First-principles data

PbRuP2 (R3m) / PBE / density of states within about 0.2 eV of the Fermi energy 0.675 states/eV per atom / ⟨vF⟩ 4.487 10⁵ m/s
Ta4ReS10, sheet / PBEsol / density of states within about 0.2 eV of the Fermi energy 0.478 states/eV per atom
MgCoO2 (R-3m) / PBEsol / density of states within about 0.2 eV of the Fermi energy 0.685 states/eV per atom / ⟨vF⟩ 1.244 10⁵ m/s / spin polarization near the Fermi level -100 % / largest on-site spin moment 2.557 μ_B
rhombohedral AuPd (R-3m), +1.6% biaxial strain parallel to (0001) / PBEsol / density of states within about 0.2 eV of the Fermi energy 0.668 states/eV per atom / ⟨vF⟩ 4.894 10⁵ m/s / strain energy 6.392 meV per atom / average in-plane normal stress (+ tensile, − compressive) 3.919 GPa
B2 cobalt monoaluminide, using the CoFe cell parameters / r2SCAN / density of states within about 0.2 eV of the Fermi energy 0.389 states/eV per atom / ⟨vF⟩ 3.376 10⁵ m/s / Hill-averaged shear modulus GH 109.5 GPa / E_VRH 273.4 GPa / C11 267.4 GPa / C12 138.0 GPa [experimental value: unstrained CoAl (B2, Pm-3m): Young's modulus 294 GPa]
tetragonal tungsten triselenide (P4/nmm) / PBE (remark: doubtful) / density of states within about 0.2 eV of the Fermi energy 0.308 states/eV per atom
fluorite-type CoSi2 (Fm-3m), +2% biaxial strain in the (001) plane, other dimensions held / r2SCAN / density of states within about 0.2 eV of the Fermi energy 0.337 states/eV per atom / ⟨vF⟩ 7.674 10⁵ m/s
cubic ZnNi₂Ti (Fm-3m) / PBEsol / density of states within about 0.2 eV of the Fermi energy 0.757 states/eV per atom / ⟨vF⟩ 3.532 10⁵ m/s
cubic RuCo₇ (Im-3m) / LDA / density of states within about 0.2 eV of the Fermi energy 1.783 states/eV per atom / spin polarization near the Fermi level -53.79 % / largest on-site spin moment 1.605 μ_B
trigonal ordered PbGe₀.₅Sn₀.₅ (P3m1) / PBE / density of states within about 0.2 eV of the Fermi energy 0.236 states/eV per atom
orthorhombic PbZnLa₂Si₂ (Imm2), using the La₂HgPbSi₂ cell parameters / optB88-vdW / density of states within about 0.2 eV of the Fermi energy 0.426 states/eV per atom
monoclinic Cu₅Ni₂ (C2/m) / PBEsol / density of states within about 0.2 eV of the Fermi energy 0.590 states/eV per atom